First-principles data

r²SCAN run on Hf2CuIn in I4/mmm finished: atomic volume = 19 Å³/atom
LDA run on LaIrZn in P-6m2, (11-20) surface, 10.8 Å film finished: vacuum work function = 3.6 eV
r²SCAN run on Ca5Bi3 in P63/mcm, neutral Ca vacancy (3-fold site), calcium-rich, 32 atoms/cell finished: energy of formation = 1.4 eV
PBEsol run on ordered Al0.5In1.5Ge2O7 in R-3m finished: atomic volume = 10 Å³/atom
PBEsol run on Y4Zn3Ga in R-3m, neutral Y vacancy (next to 3 Ga and 5 Zn), 32-atom cell finished: DOS within ~0.4 eV of E_F = 0.835 states/eV per atom
r2SCAN+rVV10 run on (110) Co2Ge3O8 surface in C2/m, film 14.7 angstroms in thickness finished: electron affinity (EA) = 4.6 eV
PBEsol run on Mg8LaSb6 in R-3, substitutional Pb on the Sb site, substituted fraction x = 1/12 (remark: doubtful) finished: DOS within ~0.4 eV of E_F = 0.180 states/eV per atom
r²SCAN run on AgPbAsS3 in P21/c finished: formation energy = -0.4 eV atom⁻¹
PET-OMAD-S (machine-learned potential) run on Hf3ZrPt4Pd8 in I4/mmm finished: atomic volume = 16 Å³/atom
r²SCAN run on CaRu2O6 in P-31m finished: lattice constant a = 5.211 Å, c = 4.786 Å
LDA run on (100) Ti6Ni2N surface in C2/m, film 10.1 angstroms in thickness (remark: doubtful: it includes the strain energy of another functional's geometry) finished: E_surf = 2.8 J/m²
PBEsol+SOC run on Zr6Fe7 in R-3m, (10-11) surface, 4.2 Å film finished: vacuum work function = 3.5 eV